The Y–F complex (Y_Hf–F_O) in baddeleyite-type hafnium(IV) oxide (charge -1, spin 1/2, on the O site with 3 Hf at a mean 2.08 Å, about C1 symmetry, nucleus: F with 2 Hf at 2.16 to 2.22 Å, 1 Y at 2.24 Å and 1 O at 2.47 Å, part of the defect, 2.16 Å from the atom with the most spin) was studied in PBEsol on HSE06 geometries, where its net spin on the atom (in its Voronoi cell) equals 0.009 electrons.
The H–Mg complex (Hᵢ–Mg_C) in diamond (carbon) (charge +1, spin 1, about C3v symmetry, nucleus: C with 4 C at 1.50 to 1.60 Å and 1 Mg at 1.99 Å, 1.53 Å from the atom with the most spin, mean of 3 alike) was studied in r²SCAN on HSE06 geometries, where its net spin on the atom (in its Voronoi cell) equals 0.004 electrons.
Within HSE06 hybrid DFT, the Sn–S complex (Sn_Si–S_Si) in elemental silicon (charge +1, spin 1/2, about C3v symmetry, nucleus: Si with 4 Si at 2.35 to 2.36 Å, 8.12 Å from the atom with the most spin, mean of 3 alike) (remark: probably depends on the cell's size) is found to have a net spin on the atom (in its Voronoi cell) of 0.004 electrons, a net s spin on the atom (in its PAW sphere) of 0.001 electrons and a net p spin on the atom (in its PAW sphere) of 0.001 electrons.
Within DD-PBE0 on HSE06 geometries, Ga-site Co in gallium monoarsenide (charge -1, spin 3/2, about Td symmetry, nucleus: Ga with 4 As at 2.45 to 2.46 Å, 6.92 Å from the atom with the most spin, mean of 12 alike) is found to have a net spin on the atom (in its Voronoi cell) of 0.000 electrons.
The Cu–Ga complex (Cuᵢ–Ga_Al) in sapphire (aluminum(III) oxide) (charge +3, spin 1, about C1 symmetry, nucleus: Cu with 6 O at 1.90 to 1.92 Å and 1 Al at 2.28 Å, part of the defect and with the most spin) was studied in PBEsol on HSE06 geometries, where its net spin on the atom (in its Voronoi cell) equals 0.869 electrons.
The complex formed by Si-site vanadium and Si-site P in 4H-carborundum (4H polytype, charge +1, spin 1/2, on the quasi-cubic site of Si and the quasi-cubic site of Si, about C1 symmetry, nucleus: Si with 4 C at 1.87 to 1.89 Å, 3.15 Å from the atom with the most spin) was studied in HSE06 hybrid DFT, where its net spin on the atom (in its Voronoi cell) equals 0.009 electrons, its net s spin on the atom (in its PAW sphere) equals 0.003 electrons and its net p spin on the atom (in its PAW sphere) equals 0.005 electrons.
Within r²SCAN on HSE06 geometries, a Mn interstitial defect in zinc-blende SiGe (an ordered alloy, charge +2, spin 5/2, about Td symmetry, nucleus: Ge with 4 Si at 2.40 Å, 4.91 Å from the atom with the most spin, mean of 4 alike) is found to have a net spin on the atom (in its Voronoi cell) of 0.022 electrons.
Nb on Sn's site next to a vacancy of Sn in rutile SnO2 (space group P42/mnm) (charge -2, spin 1/2, about C1 symmetry, nucleus: Sn with 6 O at 2.06 to 2.07 Å, 3.56 Å from the atom with the most spin) was studied in DD-PBE0 on HSE06 geometries, where its net spin on the atom (in its Voronoi cell) equals -0.001 electrons.